DFT results

1. Zr(CH2)(CH3)Cp2 adsorbed on Si-terminated ZrSi2(021) (axes c < a < b): optB88-vdW//rev-vdW-DF2 (remark: the same calculation in rev-vdW-DF2 missed its lab check) formation energy (reference species: Zr(s), CH₄(g), H₂(g)) 9.03 eV
2. SiF adsorbed on Mo(110) precovered with 14.3 Si per nm², 1.12 nm² cell: RPBE//rev-vdW-DF2 (remark: the same calculation in rev-vdW-DF2 missed its lab check on clean surfaces) ΔEf (vs. HF(g), SiH₄(g), H₂(g)) -1.04 eV, coverage-induced change in adsorption energy from the clean surface (positive if weaker) 1.23 eV
3. Ti(HBr)(NH2) adsorbed on N/Ti-terminated TiN(100): rev-vdW-DF2 (remark: this method missed its lab check; some starts fell apart, so it may be short-lived) formation energy w.r.t. Ti(s) + HBr(g) + NH₃(g) + H₂(g) -0.41 eV
4. SiHCl2 adsorbed on Ru(0001): optB88-vdW//rev-vdW-DF2 (remark: the same calculation in rev-vdW-DF2 missed its lab check) ΔEf (vs. HCl(g), SiH₄(g), H₂(g)) -3.93 eV